{"formula": "ordered In₀.₇₅Al₀.₂₅P", "sg": "P3m1", "case": "(11-20) surface, t_film = 4.1 Å", "xc": "PBEsol+D3", "electron affinity [eV]": 3.52}
{"formula": "Ta", "sg": "Im-3m", "case": "(110) surface, 4.7 Å film", "xc": "GGA-PBE", "work function [eV]": 4.59, "experiment": "work function 4.8 eV (single crystal, (110) face, linear temperature fit extrapolated to 0 K, thermionic emission)"}
{"formula": "In₃Al₃P₄As₂", "sg": "Cm", "case": "neutral phosphorus vacancy (VP) (site 3 of 4), 36 atoms/cell", "xc": "GGA-PBE", "remark": "doubtful", "net spin moment of the cell [μB]": 0.001, "largest spin moment on one atom [μB]": 0.000}
{"formula": "ZrP₂", "sg": "Pnma", "case": "zirconium-site vanadium, sublattice concentration 1/8", "xc": "GGA-PBE", "lattice constant a [Å]": 6.453, "lattice constant b [Å]": 3.492, "lattice constant c [Å]": 8.706, "mean distance from the doped site to its 9 nearest neighbours [Å]": 2.618, "change in volume per atom [%]": -2.698}
{"formula": "AlN", "case": "thin (10-10)-oriented layer, ~8 Å thick, outermost Al replaced by B", "xc": "GGA-PBEsol", "calculated band gap [eV]": 3.30}
{"formula": "Hf₂CSi", "sg": "Pmn2₁", "xc": "GGA-PBE", "density of states within about 0.2 eV of the Fermi level [states/eV per atom]": 0.438}
{"formula": "Ti₂AuCu", "sg": "P4mm", "case": "(110) surface, t_film = 4.5 Å", "xc": "GGA-PBE", "work function [eV]": 4.30}
{"formula": "ordered Ge₀.₇Si₀.₃", "sg": "Cm", "case": "germanium-site arsenic (AsGe) (site 1 of 7), sublattice concentration 1/21", "xc": "GGA-PBEsol", "lattice constant a [Å]": 6.883, "lattice constant b [Å]": 3.974, "lattice constant c [Å]": 16.32, "mean distance from the doped site to its 4 nearest neighbours [Å]": 2.491, "change in volume per atom [%]": 0.402}
{"formula": "ordered In₀.₅Ga₀.₅N", "sg": "Pmn2₁", "case": "(100) surface, t_film = 6.8 Å", "xc": "GGA-PBEsol", "remark": "doubtful: it includes the strain energy of another functional's geometry", "surface energy [J/m²]": 1.49}
{"formula": "WTi₄C₅", "sg": "R-3m", "xc": "GGA-PBE", "density of states within about 0.4 eV of the Fermi level [states/eV per atom]": 0.257}
{"formula": "monoclinic Li₂ZrO₃", "case": "(010) surface, t_film = 13.6 Å", "xc": "HSE06@PBE", "electron affinity [eV]": 1.80}
{"formula": "MgHf2O5", "sg": "Cmcm", "case": "(001) surface, 15.5 Å film", "xc": "GGA-PBEsol", "ionization energy [eV]": 5.44}